Calculated properties

amorphous mixed oxide of indium, gallium and zinc in the atomic proportions 1:3:6, O atom (bonded to 1 Ga and 2 Zn at 1.85 to 1.96 Å), pristine, quenched model 5 | HSE06 on r²SCAN geometries (remark: such values missed their lab check; a learned potential made the glass) | ¹⁷O quadrupolar coupling constant C_Q: 4.92 MHz
MoF6(g) + 3/2 Si2H6(g) → Mo(s) + 3 SiF2(g) + 9/2 H2(g) | RPBE//rev-vdW-DF2 (remark: this method missed its lab check, putting depositions too far uphill) | electronic energy change of the reaction, ΔE: -1.70 eV | ΔG_rxn (200 °C, each gas at 1 bar): -5.18 eV | ΔG_rxn (300 °C, each gas at 1 bar): -5.84 eV | ΔG_rxn (400 °C, each gas at 1 bar): -6.50 eV
baddeleyite (ZrO2), substitutional Nb on the Zr site, charge 0, spin 1/2, about C1 symmetry, nucleus: Zr with 7 O at 2.05 to 2.28 Å, 3.43 Å from the atom with the most spin | HSE06 | spin-up minus spin-down electron count in the atom's Voronoi cell: 0.007 electrons | N_s↑ − N_s↓ in the atom's PAW sphere: 0.002 electrons | d contribution to the site's PAW-sphere spin magnetisation: 0.005 electrons
bare (110) surface of GaSb, etch step *Ga + *SbH2 + HCl(g) → *Ga-Cl + SbH3(g) (HCl turning SbH2 into SbH3; once the site has reacted with 2 HCl), lateral cell size: 1.58 nm² | RPBE//r²SCAN+rVV10 (remark: not checked against measurements; a better way to the gas may need less; a higher saddle may lie on the way; the saddle covers only a later part of the step) | overall activation energy (maximum energy rise from any state to any later state, desorption included): 0.81 eV
SiHCl2(ads) on Si-terminated t-MoSi2(112) (Br precoverage = 6.5 nm⁻²), periodic surface cell of 1.24 square nanometres | optB88-vdW//rev-vdW-DF2 (remark: the same calculation in rev-vdW-DF2 missed its lab check on clean surfaces; the surface itself rearranges; the layer rearranges into a higher form than its reference, and a lower one may exist; the layer has a lower arrangement that the search missed) | formation energy referenced to gas-phase HCl, SiH4 and H2: -1.66 eV
gas-phase dissociation GaF3(OMe2) → GaF3 + Me2O | CCSD(T)//ωB97X-D3(BJ) (remark: not checked against measurements) | BDE(0 K): 1.36 eV
ethyl mercaptan adsorbed on the clean (10-10) surface of ruthenium, adsorbed without dissociation, 1.09/nm² | vdW-DF2 (remark: the same calculation in r2SCAN+rVV10 missed its lab check; at best metastable, as a reacted form is lower in r2SCAN+rVV10) | adsorption energy (negative if bound): -1.21 eV
InGaZnO4 (P2/m), substitutional W on the In site adjacent to antisite Zn on the Ga sublattice, Ga and Zn ordered in rows, charge +1, spin 1/2, on the In site with 6 O at a mean 2.19 Å, about C1 symmetry, nucleus: W with 6 O at 1.87 to 2.07 Å, part of the defect and with the most spin | HSE06 (remark: transition-metal guests' couplings missed their lab check; much of the isotropic part may be the PAW potential's error; the PAW potential made test molecules' isotropic parts too large; the orbital term is left out, and may be large; the isotropic part lacks core polarization; in a test radical the isotropic part was over 25% off the all-electron value) | isotropic component of the ¹⁸³W hyperfine interaction: -122 MHz
Me-amd + O → CH3NC(CH3)NCH2 + OH reaction on Cu(111), with all species adsorbed, Me-amd: N,N'-dimethylacetamidinate | RPBE//rev-vdW-DF2 (remark: not checked against measurements) | reaction energy for separately adsorbed reactants and products: 0.27 eV
zinc-blende CdTe (F-43m), missing Cd atom, N↑ − N↓ equivalent to 0 μB at q = 0 and 1 μB at q = -1 | HSE06 (remark: one charge is never the lowest (negative U); one vibration describes it poorly; such values missed their lab check) | ħΩ (charge 0, 0/-1 configuration coordinate): 16 meV | ħΩ (charge -1, 0/-1 configuration coordinate): 14 meV
monoclinic HfO2 (P21/c), Ba on Hf's site next to interstitial Cu, charge +1, spin 1, about C1 symmetry, nucleus: O with 1 Cu at 1.93 Å and 3 Hf at 2.12 to 2.19 Å, 1.93 Å from the atom with the most spin | PBEsol on HSE06 geometries | isotropic hyperfine interaction with the oxygen-17 nucleus: -14.4 MHz | ¹⁷O anisotropic HFCC A_aniso (A∥ = A_iso + 2A_aniso): -10.1 MHz | electric quadrupole interaction constant eQV_zz/h of O-17: -3.55 MHz | spin-up minus spin-down electron count in the atom's Voronoi cell: 0.120 electrons
α-Al2O3, substitutional Ca on the Al site adjacent to substitutional Zr on the Al site, ground-state configuration in each charge state | HSE06 (remark: not checked against measurements) | minimum principal component of the elastic dipole tensor for q = 0 (positive = expansive): 28.0 eV | intermediate eigenvalue of the elastic dipole tensor in charge state 0 (positive for lattice expansion): 41.1 eV | elastic dipole tensor, max. principal value (q = 0, > 0 for expansion): 41.1 eV
HfSiO4 in non-crystalline form, reaction Si-O + NH3 → Si-NH2 + H-O of one molecule with one Si-O bond, single reaction site chosen for low E_product, 1.59 Å bond, first shell of attacked Si: 4 O, of leaving O: 1 Si and 1 Hf, θ(Si–O–Hf) = 103° | rev-vdW-DF2 on r²SCAN+rVV10 geometries (remark: barely checked against measurements; a learned potential made the glass; probably about 0.2 eV too low, to judge by coupled cluster on molecules; the search is unsure in glasses with a metal; the highest of 2 saddles) | TS energy (relative to the isolated molecule and bare glass): 0.65 eV | E_act with respect to the molecule's most favorable state next to the bond: 1.00 eV
MoCl4* + SiI3* → MoCl3* + SiClI3* on Mo5Si3(110) (Si termination) | RPBE//rev-vdW-DF2 (remark: this method puts whole depositions too far uphill; a bond is so stretched that an adsorbate may be little more than its pieces) | reaction energy for separately adsorbed reactants and products: -1.22 eV
amorphous In-Zn mixed oxide with a molar In-to-Zn ratio of 1:1, O atom (bonded to 3 In and 1 Zn; 2.95 Å from the defect) at interstitial H (charge -1; as H on metal; nearest metals Zn at 1.6 Å, In at 2.0 Å, In at 2.7 Å, Zn at 2.7 Å and Zn at 2.8 Å) | r2SCAN (remark: not checked against measurements; a learned potential made the glass; usually not the lowest form at this charge; includes a lasting rearrangement of the glass; without the cell's charged background, about 0.2 eV higher per unit of positive charge; with the core hole its sign may differ) | O 1s XPS binding energy shift (initial-state approximation) referenced to the mean of all O sites in the defect-free film: 0.18 eV | initial-state O 1s core-level binding energy shift relative to the same atom in the defect-free structure: 0.11 eV
wurtzite AlN (P63mc), substitutional S on the N site adjacent to substitutional Zr on the Al site, ground-state configuration in each charge state | HSE06 (remark: not checked against measurements) | lowest of the three principal elastic dipole components, charge +1, Fermi level pinned to the VBM (positive = lattice dilation): 26.3 eV | elastic dipole P_mid (intermediate eigenvalue, positive for outward expansion of the crystal), charge +1, E_F = VBM: 28.5 eV | largest elastic dipole eigenvalue at charge +1, Fermi energy at the valence-band maximum (positive if the lattice expands): 29.6 eV
SrRuO3/t-PbTiO3 (P4mm)/SrRuO3 (001) junction with SrO-terminated electrodes at zero bias (short circuit), 17 cation planes thick, ending in TiO2, cubic perovskite SrRuO3 strained to fit the film, abrupt single-domain model, with Nb in place of all the outermost cations at its top interface, polarized away from the top interface, at the interface that the polarization points away from | r²SCAN+rVV10 (remark: not checked against measurements) | out-of-plane separation Δz between the film's outermost cations and the electrode's terminating plane: 2.12 Å | intralayer buckling of the electrode's 1st layer: 0.15 Å | QTAIM charge per unit area on the closer half of the electrode: 0.10 e/nm² | ⟨q_Bader⟩ of the film's outermost O atoms: -1.28 e | maximum height of the film's O atoms above its outermost cation plane: 0.15 Å
clean Ir(111), etch step CH3Cl(g) → CH3 (on 1 Ir) + Cl (on 3 Ir) (CH3Cl breaking its C-Cl bond), in-plane supercell area: 1.02 nm2 | r²SCAN+rVV10 (remark: not checked against measurements) | adsorption energy before reaction (negative if bound): -0.68 eV | reaction energy relative to the separated reactants: -1.65 eV
vapor-phase SiHCl insertion into a bond of TiI4 producing Ti(SiHClI)I3 | PBE0-D3(BJ) on a saddle from the learned potential OrbMol-v2 (remark: not checked against measurements; DFT didn't confirm this saddle) | transition-state energy without ZPE or thermal corrections vs. the free reactants (singlet route, step 2 of 2): -149.6 kJ/mol
cubic diamond (C), N substitutional adjacent to a S substitutional, charge +2, spin 1/2, about C3v symmetry, nucleus: C with 4 C at 1.52 to 1.55 Å, 2.3 Å from the atom with the most spin, mean of 3 alike | PBEsol on HSE06 geometries | isotropic ¹³C hyperfine coupling constant: 8.02 MHz | dipolar ¹³C hyperfine coupling constant T (A∥ = a_iso + 2T): 1.49 MHz | spin-up minus spin-down electron count in the atom's Voronoi cell: 0.011 electrons
reaction RhCl(CO)2* + Si* → Rh(CO)2* + SiCl* on Si-terminated MnP-type RhSi(011) (axes b < a < c) precovered with 12.6 Si per nm², periodic surface cell of 1.58 square nanometres | RPBE//rev-vdW-DF2 (remark: the surface itself rearranges; an adsorbed state may be short-lived; it may split as it lands; the search may have missed a lower arrangement of the layer) | activation barrier with respect to the separately adsorbed reactants: 0.47 eV
SiO2 (amorphous, surface OH: 4.1 nm⁻²), band of the umbrella of CH3 bonded to N (2 modes per cell) at the reacting site before the step O-H* + (O)2Hf(C5H5)(NMe2)* → (O)3Hf(C5H5)* + HNMe2 (earlier: HfCp(NMe2)3 binds at O-H and loses NMe2 as HNMe2, then the grafted group loses NMe2 as HNMe2 to another O-H), slab model with a cell area of 1.5 nm² | rev-vdW-DF2 (remark: not checked against measurements; one small patch, and a learned potential made the glass) | surface-normal component of the infrared intensity per cell: 0.3 km/mol
Co(CH3N(CH2)CH2CH2N(CH3)CH3) adsorbed on Co/Si-terminated CoSi2(110) | optB88-vdW//rev-vdW-DF2 (remark: the same calculation in rev-vdW-DF2 missed its lab check) | reaction energy to form it from solid cobalt and gaseous CH4, NH3 and H2: 3.91 eV
beta-Ga2O3, substitutional Hf on the Ga site adjacent to a missing Ga atom, Ga sites with 4 O ligands, mean bond length 1.84 Å, and 4 O ligands, mean bond length 1.84 Å, net spin moment 2 μB when the charge is 0 and 1 μB when it is -1 | DD-r²SCAN (remark: it has rearranged away from the named sites; one charge is never the lowest (negative U); the host also self-traps holes; from an extrapolated curve; such barriers missed their lab check, and real ones can be far lower) | classical barrier for hole capture at charge state -1 (configuration-coordinate diagram): 0.41 eV
InAl3As4 (P-43m), Cr on In's site, an ordered alloy | DD-RSH-CAM (remark: less sure for a partly filled d or f shell; this method missed its lab check) | (0/-) defect level above the top of the valence band: 0.70 eV | (0/-) defect level below the bottom of the conduction band: 1.56 eV
As on Si's site near the interface of SiO2 on Si(001) (model 3), 4-coordinated site (all O) in amorphous SiO2, 1.6 Å away from interface 2 | HISS (remark: one site in one model; not converged with the cell's size; the same calculation in HSE06 missed its lab check) | effective Hubbard correlation energy U of the defect at charge 0: 0.58 eV
HfS2 monolayer on a polar CuBiP2S6 monolayer, √3×√3 on 1×1 cells, relative rotation 30°, lattice mismatch taken up by the polar layer, on switching its dipole from away from HfS2 to toward it | r²SCAN+rVV10 (remark: not checked against measurements) | ΔE/A: -1.49 meV/Å^2 | change in the electric potential rise from the lower to the upper vacuum region: 0.638 V | change in valence band offset (HfS2 VBM minus polar-layer VBM): -0.330 eV | conduction-band offset shift Δ[E_c(HfS2) − E_c(polar layer)]: -0.377 eV | change in the mean on-site electrostatic potential of HfS2 referenced to that of the polar layer: 0.361 V
anatase TiO2 (I41/amd), Cr on Ti's site, charge +2, spin 1, about Cs symmetry, nucleus: O with 3 Ti at 1.92 to 1.99 Å, 4.35 Å from the atom with the most spin, mean of 2 alike | HSE06 (remark: a lower, rearranged state exists; the ground state is unsure) | isotropic hyperfine interaction with the oxygen-17 nucleus: -3.26 MHz | ¹⁷O anisotropic HFCC A_aniso (A∥ = A_iso + 2A_aniso): -2.50 MHz | electric quadrupole interaction constant eQV_zz/h of O-17: -1.17 MHz | η: 0.75 | spin-up minus spin-down electron count in the atom's Voronoi cell: 0.027 electrons | N_s↑ − N_s↓ in the atom's PAW sphere: 0.001 electrons
transition state of the gas-phase protolysis Ru(C2H5)Cp(CO)2 + CH3CH2OH → Ru(CH3CH2O)(C2H5)(CO)2 + CpH, reaction path with 2S+1 = 1 | ωB97X-D3(BJ) | d(H–C) of the forming bond: 1.25 Å | Mayer bond order of the forming H-C bond: 0.64
OH on C-type (bixbyite) Y2O3(111) after fluorination to 9.3 F per square nanometre, adsorbed without dissociation, 0.52/nm² | RPBE-D3//r²SCAN+rVV10 (remark: not checked against measurements; a self-trapped state could be lower; the gap nearly closes, so it's sensitive to the cell and method; one of several forms of this termination; a bond of the surface opens) | adsorption energy (negative if bound): -1.46 eV
amorphous mixed oxide of indium, gallium and zinc in the atomic proportions 4:2:3, O atom (bonded to 1 In, 2 Ga and 1 Zn; 2.97 Å from the defect) at an O vacancy with one H 3.4 Å away (charge -1; as H on metal; the missing O was bonded to 1 In, 1 Ga and 2 Zn; the metals nearest to the vacant site are In at 1.4 Å, In at 2.1 Å, In at 2.1 Å, Zn at 3.0 Å and Ga at 3.4 Å) | r2SCAN (remark: not checked against measurements; a learned potential made the glass; metals trap two of the electrons, and in HSE06 such forms are almost never as stable as charge +1; without the cell's charged background, about 0.2 eV higher per unit of positive charge; with the core hole its sign may differ) | O 1s XPS binding energy shift (initial-state approximation) referenced to the mean of all O sites in the defect-free film: 0.89 eV | initial-state O 1s core-level binding energy shift relative to the same atom in the defect-free structure: -0.08 eV
antipolar orthorhombic Pbca ZrO2 with an uncompensated oxygen-vacancy concentration of 3.12% of O sites, epitaxially matched to polar-phase (001) at 0% in-plane biaxial strain, oriented to minimize its own energy, Zr32O62 cell | r²SCAN+rVV10 | Zr effective coordination number: 6.6 | mean Zr bond length: 2.147 Å | O effective coordination number: 3.4 | mean O bond length: 2.145 Å